First-principles data

r²SCAN gives a (11-20) slab of LuScO2 [R-3m] (8.6 Å film) a mean NN distance of 2.052 angstrom, a distance between the top and bottom atomic planes of the slab of 6.798 angstrom and a min. internuclear distance of 1.977 angstrom. r²SCAN gives a (11-20) slab of Hf2ZrC2N [P3m1] (8.1 Å film) a mean NN distance of 2.203 angstrom, a distance between the top and bottom atomic planes of the slab of 6.474 angstrom and a min. internuclear distance of 2.141 angstrom. r²SCAN predicts that a (1 1 1) slab of Sc6In2O [Fm-3m] (20.5 Å film) has a mean NN distance of 2.429 angstrom, a distance between the top and bottom atomic planes of the slab of 18.21 angstrom and a min. internuclear distance of 2.209 angstrom. r²SCAN predicts that a (11-20) slab of Ni2CuAl2 [P3m1] (5.9 Å film) has a mean NN distance of 2.372 angstrom, a distance between the top and bottom atomic planes of the slab of 4.017 angstrom and a min. internuclear distance of 2.312 angstrom. r²SCAN gives a (1 1 0) slab of Fe5O8 [C2/m] (14.3 Å film) a mean NN distance of 1.882 angstrom, a distance between the top and bottom atomic planes of the slab of 13.38 angstrom and a min. internuclear distance of 1.748 angstrom. r²SCAN predicts that a (11-20) slab of Ta2NbVN4 [P-6m2] (7.2 Å film) (remark: doubtful) has a mean NN distance of 2.089 angstrom, a distance between the top and bottom atomic planes of the slab of 5.771 angstrom and a min. internuclear distance of 1.954 angstrom. HSE predicts that a (10-10) slab of CaLa2ZrO6 [R-3] (6.9 Å film) has a mean NN distance of 2.112 angstrom, a distance between the top and bottom atomic planes of the slab of 5.991 angstrom and a min. internuclear distance of 1.927 angstrom. r²SCAN predicts that a (1 0 0) slab of ordered InP0.25As0.5Sb0.25 [I-42m] (12.3 Å film) has a mean NN distance of 2.635 angstrom, a distance between the top and bottom atomic planes of the slab of 9.667 angstrom and a min. internuclear distance of 2.550 angstrom. HSE predicts that a (11-20) slab of BeZn4S3Te2 [R3m] (5.9 Å film) has a mean NN distance of 2.318 angstrom, a distance between the top and bottom atomic planes of the slab of 4.860 angstrom and a min. internuclear distance of 2.048 angstrom. r²SCAN predicts that a (10-10) slab of WTi2O6 [P-31m] (4.3 Å film) has a mean NN distance of 1.911 angstrom, a distance between the top and bottom atomic planes of the slab of 2.735 angstrom and a min. internuclear distance of 1.885 angstrom. r²SCAN gives a (0 0 1) slab of Pt3Sn4 [C2/m] (16.2 Å film) a mean NN distance of 2.681 angstrom, a distance between the top and bottom atomic planes of the slab of 14.22 angstrom and a min. internuclear distance of 2.619 angstrom. HSE predicts that the (100) surface of Cd2SnSiAs4 [I-4] (12.0 Å film) has a mean NN distance of 2.479 angstrom, a distance between the top and bottom atomic planes of the slab of 12.00 angstrom and a min. internuclear distance of 2.348 angstrom. r²SCAN gives a (0 1 0) slab of tantalum diarsenide [C2/m] (10.1 Å film) a mean NN distance of 2.558 angstrom, a distance between the top and bottom atomic planes of the slab of 8.768 angstrom and a min. internuclear distance of 2.434 angstrom. GGA-PBEsol gives a thin (100)-oriented layer of Hf5C4N (about 11 Å thick ({310} on the underlying cubic axes), with B for the outermost C) a mean NN distance of 2.212 angstrom, a thickness t measured between outermost atomic centres of 10.36 angstrom and a substituent–host nearest-neighbor distance in the film of 2.299 angstrom. r²SCAN gives a (1 0 0) slab of Y2PdGe [P21/m] (10.8 Å film) a mean NN distance of 2.850 angstrom, a distance between the top and bottom atomic planes of the slab of 8.425 angstrom and a min. internuclear distance of 2.722 angstrom. r²SCAN gives a (1 0 0) slab of CaRuRhC2 [I-4m2] (14.8 Å film) a mean NN distance of 2.175 angstrom, a distance between the top and bottom atomic planes of the slab of 14.39 angstrom and a min. internuclear distance of 1.848 angstrom.